DFT results

free-standing HfO₂ slab (parent phase: polar orthorhombic Pca21, orientation: (101), cation layers: 8), polar along c, each face carrying 1 HCl per 36 Å² surface cell / r2SCAN+rVV10 (remark: not checked against measurements; it may have no barrier to the lower form; sensitive to the arrangement of H; only metastable) / vacuum level at the polarization's positive face minus that at its negative face -2.31 eV / change in ionisation energy from the bare film (from the bulk band edge, mean of both faces) 1.41 eV
free-standing ZrO₂ slab (parent phase: polar orthorhombic Pca21, orientation: (011), cation layers: 6), polar axis: c, cell area: 38 Å², adsorbed H₂O: 3 per face, H⁺ moved from positive to negative face: 1 / r2SCAN+rVV10 (remark: not checked against measurements; sensitive to the arrangement of H) / vacuum level at the polarization's positive face minus that at its negative face 0.28 eV